With HSE06, we obtain for CuCdGaS3 [Cm] an energy of formation of -0.72 eV/atom.
With r2SCAN, we obtain for YLa15Si24O72 [No. 1] an energy of formation of -3.35 eV/atom.